Calculated properties

| crystal | symmetry | case | theory | remark | net magnetic moment μ [μB/atom] | experiment |
|---|---|---|---|---|---|---|
| rock-salt NiO | - | - | HSE | not the ground state | 1.00 | - |
| Ni5Gd | P6/mmm, No. 191 | +1.5% axial strain in the [11-20] direction | LDA+U | - | 0.99 | unstrained Ni5Gd (CaCu5 type, P6/mmm): saturation moment per atom = 1.13 μB (saturation moment per rare earth ion, Ni non-magnetic) |
| TlMnNaO3 | Fddd, No. 70 | - | r²SCAN | - | 0.00 | - |
| Ni2PdCo | R3m, No. 160 | - | GGA-PBEsol | - | 0.81 | - |
| γ-Fe2SiO4 | Fd-3m, No. 227 | +3% biaxial strain parallel to (001), zero out-of-plane strain | GGA-PBE | - | 1.14 | - |
| BiMn2SrO6 | I4mm, No. 107 | ferromagnetic | LDA | - | 0.68 | - |
| ZnMn2O4 | I4_1/a, No. 88 | - | HSEsol | not the ground state | 1.14 | - |
| NiCsCl3 | P6_3/mmc, No. 194 | +2.4% axial strain in the [0001] direction | LDA | - | 0.40 | - |